Calculated properties

Formula, Method, Remark, Barrier height Φ_Bn [eV], Barrier height Φ_Bp [eV]
Hf4CuSi4 on F-terminated diamond(110), r2SCAN with HSE06 band edges, this method failed its lab check, 0.32, 4.98